First-principles data

Crystal & Theory & Remark & Al_Mo–V_Mo pair migration barrier [eV] \\
\hline
Al diffusing through the bulk of bcc Mo & r2SCAN & this method missed its lab check & 1.48 \\